Computed values

Q: What does r²SCAN give for Y₂Ni₃IrSi₄ (yttrium nickel iridium silicide) in P-4m2?
A: The interband ε2 at 0.5 eV is 32, the interband ε2 at 0.75 eV is 27, the interband ε2 at 1 eV is 26, the interband ε2 at 1.25 eV is 22, the interband ε2 at 1.5 eV is 19 and the interband ε2 at 2 eV is 15.

Q: What does r²SCAN give for LaMgZn₂ intermetallic in Fm-3m?
A: The interband ε2 at 3 eV is 12 and the interband ε2 at 5 eV is 5.6.

Task: estimate the r²SCAN result for ScPdAuZn intermetallic in F-43m.
Answer: interband ε2 at 0.5 eV 91, interband ε2 at 0.75 eV 73, interband ε2 at 1 eV 27, interband ε2 at 1.25 eV 11, interband ε2 at 1.5 eV 5.5 and interband ε2 at 2 eV 2.7

Task: estimate the r²SCAN result for CoPt₂ intermetallic in I4/mmm.
Answer: interband ε2 at 0.5 eV 73, interband ε2 at 0.75 eV 67, interband ε2 at 1 eV 49, interband ε2 at 1.25 eV 47, interband ε2 at 1.5 eV 36 and interband ε2 at 2 eV 23

Task: estimate the r²SCAN result for Rh₂Al intermetallic in Cmcm.
Answer: interband ε2 at 3 eV 12 and interband ε2 at 5 eV 5.7

Q: What does r²SCAN give for YRuRhSn intermetallic in F-43m?
A: The interband ε2 at 3 eV is 20 and the interband ε2 at 5 eV is 12.

Q: What does r²SCAN give for Y₄PtGa₁₂ intermetallic in Im-3m?
A: The interband ε2 at 3 eV is 17 and the interband ε2 at 5 eV is 8.5.

Task: estimate the r²SCAN+rVV10 result for Au2BiSb2 in R-3m.
Answer: interband ε2 at 3 eV 13 and interband ε2 at 5 eV 5.5

Task: estimate the r²SCAN result for Ca₅ScMg₆ intermetallic in Immm.
Answer: interband ε2 at 0.5 eV 47, interband ε2 at 0.75 eV 21, interband ε2 at 1 eV 16, interband ε2 at 1.25 eV 11, interband ε2 at 1.5 eV 12 and interband ε2 at 2 eV 9.5

Task: estimate the r²SCAN result for ScTiAu₄Ga₂ intermetallic in P4/mmm.
Answer: interband ε2 at 0.5 eV 34, interband ε2 at 0.75 eV 33, interband ε2 at 1 eV 47, interband ε2 at 1.25 eV 44, interband ε2 at 1.5 eV 34 and interband ε2 at 2 eV 18

Task: estimate the r²SCAN result for Ni₂HfGe (nickel hafnium germanide) in P6₃/mmc.
Answer: interband ε2 at 3 eV 12 and interband ε2 at 5 eV 13

Q: What does r²SCAN give for Ti2IrPdAl2 in P-6m2?
A: The interband ε2 at 3 eV is 10 and the interband ε2 at 5 eV is 8.8.

Task: estimate the r²SCAN result for CaMg₅Rh₆ intermetallic in Immm.
Answer: interband ε2 at 3 eV 7.7 and interband ε2 at 5 eV 5.6

Q: What does r²SCAN give for Sc₄GaAsSe₂ in P2/m?
A: The interband ε2 at 0.5 eV is 33, the interband ε2 at 0.75 eV is 29, the interband ε2 at 1 eV is 19, the interband ε2 at 1.25 eV is 15, the interband ε2 at 1.5 eV is 14 and the interband ε2 at 2 eV is 11.

Q: What does r²SCAN give for TiVGa intermetallic in P4/nmm?
A: The interband ε2 at 0.5 eV is 19, the interband ε2 at 0.75 eV is 30, the interband ε2 at 1 eV is 34, the interband ε2 at 1.25 eV is 34, the interband ε2 at 1.5 eV is 31 and the interband ε2 at 2 eV is 27.

Task: estimate the r²SCAN result for Sc₆GeP₂Te₃ in C2/m.
Answer: interband ε2 at 3 eV 9.9 and interband ε2 at 5 eV 8.8

Task: estimate the r²SCAN result for Zr₂O (zirconium oxide) in Pnnm.
Answer: interband ε2 at 0.5 eV 41, interband ε2 at 0.75 eV 34, interband ε2 at 1 eV 27, interband ε2 at 1.25 eV 21, interband ε2 at 1.5 eV 17 and interband ε2 at 2 eV 15

Task: estimate the r²SCAN result for Rh10As4P in R-3m.
Answer: interband ε2 at 0.5 eV 20, interband ε2 at 0.75 eV 14, interband ε2 at 1 eV 15, interband ε2 at 1.25 eV 15, interband ε2 at 1.5 eV 14 and interband ε2 at 2 eV 16

Q: What does r²SCAN give for Ti₄AlSi₇ (titanium aluminum silicide) in I-4m2?
A: The interband ε2 at 0.5 eV is 29, the interband ε2 at 0.75 eV is 33, the interband ε2 at 1 eV is 34, the interband ε2 at 1.25 eV is 33, the interband ε2 at 1.5 eV is 22 and the interband ε2 at 2 eV is 28.

Q: What does r²SCAN give for Pt₈Al₂Si (platinum aluminum silicide) in C2/m?
A: The interband ε2 at 3 eV is 14 and the interband ε2 at 5 eV is 6.9.

Q: What does r²SCAN give for YFeRh₄Ga₂ intermetallic in P4/mmm?
A: The interband ε2 at 3 eV is 21 and the interband ε2 at 5 eV is 6.7.

Q: What does r²SCAN give for TaVW₃ intermetallic in Cmcm?
A: The interband ε2 at 0.5 eV is 75, the interband ε2 at 0.75 eV is 40, the interband ε2 at 1 eV is 29, the interband ε2 at 1.25 eV is 29, the interband ε2 at 1.5 eV is 29 and the interband ε2 at 2 eV is 24.

Task: estimate the r²SCAN result for Ga₄Al₂Bi intermetallic in C2/m.
Answer: interband ε2 at 3 eV 10 and interband ε2 at 5 eV 2.1

Q: What does r²SCAN give for Pd₄Au₅Zn intermetallic in P4/mmm?
A: The interband ε2 at 0.5 eV is 46, the interband ε2 at 0.75 eV is 41, the interband ε2 at 1 eV is 38, the interband ε2 at 1.25 eV is 27, the interband ε2 at 1.5 eV is 21 and the interband ε2 at 2 eV is 14.